Crystal  Symmetry  Case  Method  Remark  Electron-phonon resistivity at 300 K [uOhm cm]  measured
β-Sn  I41/amd  -1% biaxial strain in the (110) plane  DFT (PBEsol)  -  9.1  unstrained Sn (I41/amd): resistivity = 11.5 μΩ cm (293 K, bulk)
W3VC4  Amm2  -  DFT (r2SCAN)  -  25.7  -
Ru2InSn  P4/mmm  -  DFT (r2SCAN)  -  6.1  -
Ag2B  P6_3/mmc  -  DFT (PBEsol)  -  11.1  -
Hf2Zr2CN  Cmmm  -  DFT (PBEsol)  -  24.3  -
Pt3Cu  P4/mmm  on the lattice of Au3Cu  DFT (r2SCAN)  -  29.6  -
NbRu2Cu  P4/mmm  -  DFT (PBEsol)  -  17.3  -
Y2InAl  Amm2  on the lattice of Y2InSn  DFT (PBEsol)  -  49.2  -
LaY2HfO  P4/mmm  -  DFT (r2SCAN)  -  67.6  -
MoB2  Pmmn  -  DFT (r2SCAN)  -  13.4  MoB2 (phase not stated): resistivity = 45 μΩ cm (293 K)
Mo2RuAl  Immm  -  DFT (r2SCAN)  -  11.6  -
Al3Ge  Pm-3m  -  DFT (PBEsol)  -  6.8  -
NbVMo2  Imm2  -  DFT (r2SCAN)  -  7.6  -
MgZr2C  R-3m  -  DFT (r2SCAN)  -  23.8  -
Y2Si3  Imm2  -  DFT (PBEsol)  -  51.3  -
TaPtZn2  P4mm  -  DFT (PBEsol)  -  20.9  -
ordered W0.375Mo0.625  C2  at the lattice parameters of Ta3Mo5  DFT (r2SCAN)  -  6.9  -
Y2LaSi6  P6/mmm  -  DFT (r2SCAN)  -  34.2  -
BaCu2Si  R-3m  -  DFT (r2SCAN)  -  24.1  -
WRhPtNi  I-4m2  -  DFT (r2SCAN)  -  12.9  -
Ca4GaSn  P4/mmm  -  DFT (r2SCAN)  doubtful  91.1  -
Nb2RuMo2  I4/mmm  -  DFT (r2SCAN)  -  28.9  -
La2Ni2SiAs  P-6m2  -  DFT (PBEsol)  -  43.8  -
TaCuAl4  P4/mmm  -  DFT (PBEsol)  -  23.7  -
Hf2LiGa  Fm-3m  on the lattice of Hf2CuGa  DFT (PBEsol)  -  24.8  -
Pd5AgSe  P4/mmm  -  DFT (PBEsol)  -  10.8  -
Al2ScSn  P4/mmm  at the lattice parameters of Mg2ScSn  DFT (PBEsol)  -  20.4  -
Ti2CGe MAX phase  -  +1.5% biaxial strain parallel to (10-10), zero out-of-plane strain  DFT (PBEsol)  -  18.2  unstrained Ti2CGe (211 MAX phase, P63/mmc): resistivity = 30 μΩ cm (300 K)
YHfN2  R-3m  -  DFT (PBEsol)  -  10.7  -
Zr2C  P4_2/mnm  -  DFT (r2SCAN)  -  27.4  -
AgAl3  Pmmn  -  DFT (PBEsol)  -  5.1  -
YHf2B6  P6/mmm  -  DFT (PBEsol)  -  6.9  -